Calculated properties

compound & symmetry & case & theory & remark & surface energy [J/m2] \\
\hline
L12 PtFe3 (111) & Pm-3m & 8.6 Å thick film & LDA & doubtful: it includes the strain energy of another functional's geometry & 2.48 \\
hexagonal K2CdZnBi2 (11-20) & P-6m2 & 4.8 Å thick film & r²SCAN & - & 0.37 \\